{"compound": "MgPdSn", "space_group": "F-43m", "method": "r2SCAN meta-GGA", "mean imaginary part of the interband dielectric function from 800 to 2500 nm": 20}
{"compound": "Ag2AuSnTe4", "space_group": "I-42m", "method": "r2SCAN+rVV10", "mean imaginary part of the interband dielectric function from 800 to 2500 nm": 8.7}
{"compound": "Hf2IrGa", "space_group": "P2_1/m", "method": "r2SCAN meta-GGA", "mean imaginary part of the interband dielectric function from 800 to 2500 nm": 35}
{"compound": "V4InC2S", "space_group": "P-6m2", "method": "r2SCAN meta-GGA", "mean imaginary part of the interband dielectric function from 800 to 2500 nm": 39}
{"compound": "Y3Pt4Si4", "space_group": "Immm", "method": "r2SCAN meta-GGA", "mean imaginary part of the interband dielectric function from 800 to 2500 nm": 13}
{"compound": "Y2C", "space_group": "P-3m1", "method": "r2SCAN+rVV10", "mean imaginary part of the interband dielectric function from 800 to 2500 nm": 14}
{"compound": "NbNiGe", "space_group": "Pnma", "method": "r2SCAN meta-GGA", "mean imaginary part of the interband dielectric function from 800 to 2500 nm": 31}
{"compound": "Zr4PTe5", "space_group": "C2/m", "method": "r2SCAN+rVV10", "mean imaginary part of the interband dielectric function from 800 to 2500 nm": 12}